Q: What does PBEsol give for monoclinic GaInAuCa (space group C2/m) (at 4.5 gigapascals)?
A: The volume is 19.9 Å³/atom.

Q: What does PBEsol give for monoclinic AlInAu2S2Se2 (space group C2) (-3% biaxial strain parallel to (010))?
A: The volume is 23.2 Å³/atom.

Task: estimate the PET-OMat-S (machine-learned potential) result for Cs2Al2As2S (space group C2/m).
Answer: volume 30.6 Å³/atom

Q: What does PBEsol give for tetragonal HfAs (space group P4/nmm)?
A: The volume is 19.1 Å³/atom.